Simulation summary

DFT-LDA gives neutral interstitial F in BiIn2Sb3Te9 (space group P1, No. 1) (simulation box of 30 atoms) a density of states within about 0.4 eV of the Fermi energy of 0.374 states/eV per atom. GGA-PBEsol gives Co8NbZr3 (space group Cm, No. 8) (remark: doubtful: the average over energy may be far from the value at the Fermi level itself, and can even change the other way) a density of states within about 0.4 eV of the Fermi energy of 1.297 states/eV per atom. HISS predicts that AlNbW2 (space group Immm, No. 71) (remark: doubtful: it relaxed to a cell whose proportions differ from the given one's by over 8%) has a density of states within about 0.4 eV of the Fermi energy of 0.453 states/eV per atom. HSE gives a neutral O vacancy (site 6 of 8) in HfNbO8Ti2 (space group Pmm2, No. 25) (simulation box of 24 atoms) a density of states within about 0.4 eV of the Fermi energy of 0.228 states/eV per atom. GGA-PBEsol gives Cu replacing Mg (13-fold site) in CoMg6Sn2 (space group P-62m, No. 189) (1-in-18 replacement) a density of states within about 0.4 eV of the Fermi energy of 0.481 states/eV per atom. HSE gives CoMoRuTi3 (space group P4mm, No. 99) a density of states within about 0.4 eV of the Fermi energy of 0.545 states/eV per atom. HSE predicts that Zr replacing Ti (8-fold site) in Rh3Ti5 (space group P63/mcm, No. 193) (1-in-20 replacement) (remark: doubtful: the cell isn't fully relaxed) has a density of states within about 0.4 eV of the Fermi energy of 0.796 states/eV per atom. HSE gives a neutral Sc vacancy in AgScZn2 (space group Fm-3m, No. 225) (simulation box of 32 atoms) a density of states within about 0.4 eV of the Fermi energy of 0.350 states/eV per atom. HSE predicts that Co replacing Ir in IrNiV6 (space group Pm-3, No. 200) (1-in-4 replacement) has a density of states within about 0.4 eV of the Fermi energy of 0.693 states/eV per atom. GGA-PBEsol gives Ga substituting for Al (site 1 of 5) in InAl5P4Sb2 (space group P3m1) (1 in 15) a density of states within about 0.4 eV of the Fermi energy of 0.129 states/eV per atom. DFT-LDA gives Pt substituting for Co in V2Mn3CoSi2 (space group R3m) (1 in 4) a density of states within about 0.4 eV of the Fermi energy of 0.591 states/eV per atom. HSE predicts that Mg replacing Ag (next to 12 Ag) in Ag3Pt (space group P-6m2, No. 187) (dopant: Mg, 16.7%) has a density of states within about 0.4 eV of the Fermi energy of 0.298 states/eV per atom. r2SCAN+SOC predicts that neutral interstitial N in Ga3GeNi4 (space group R3, No. 146) (simulation box of 32 atoms) has a density of states within about 0.4 eV of the Fermi energy of 0.313 states/eV per atom. rVV10 gives P substituting for Se (next to 3 Zr) in ZrPtSe2Te2 (space group P3m1) (1 in 8) a density of states within about 0.4 eV of the Fermi energy of 0.239 states/eV per atom. GGA-PBEsol predicts that Si replacing Al (next to 3 Al, 3 Co, 3 Cu and 2 Ir) in Al5Co2Cu2Ir (space group C2/m, No. 12) (1-in-15 replacement) has a density of states within about 0.4 eV of the Fermi energy of 0.444 states/eV per atom. r2SCAN+SOC gives Hf replacing Ti in TiV3 (space group Fm-3m, No. 225) (1-in-8 replacement) a density of states within about 0.4 eV of the Fermi energy of 1.697 states/eV per atom. r²SCAN gives Bi substituting for Na in Na (space group Im-3m) (1 in 32) (remark: doubtful: the k-mesh, or the interpolation on it, may be too coarse) a density of states within about 0.4 eV of the Fermi energy of 0.468 states/eV per atom. SG4 predicts that Ge4Hf3Ti4Zr (space group Amm2, No. 38) has a density of states within about 0.4 eV of the Fermi energy of 0.905 states/eV per atom. OFR2 predicts that Ru replacing Ir (site 1 of 3) in Ga3InIr4La2 (space group P-4m2, No. 115) (dopant: Ru, 25%) has a density of states within about 0.4 eV of the Fermi energy of 0.518 states/eV per atom. SOGGA gives W replacing vanadium (site 4 of 4) in RhV15 (space group Pm-3m, No. 221) (1-in-30 replacement) a density of states within about 0.4 eV of the Fermi energy of 1.386 states/eV per atom. optB88-vdW predicts that neutral interstitial H in Mg2Rh2Sr (space group I4/mmm, No. 139) (simulation box of 25 atoms) has a density of states within about 0.4 eV of the Fermi energy of 0.422 states/eV per atom. r2SCAN-L gives Sc8Ir4ZnIn (space group C2/m) a density of states within about 0.4 eV of the Fermi energy of 0.641 states/eV per atom. HISS+SOC gives a neutral W vacancy in C2CrNb2W (space group P4mm, No. 99) (simulation box of 24 atoms) a density of states within about 0.4 eV of the Fermi energy of 0.314 states/eV per atom. rVV10 predicts that Sc replacing Nb (site 3 of 3) in Nb3S8W (space group Cm, No. 8) (1-in-12 replacement) has a density of states within about 0.4 eV of the Fermi energy of 0.508 states/eV per atom.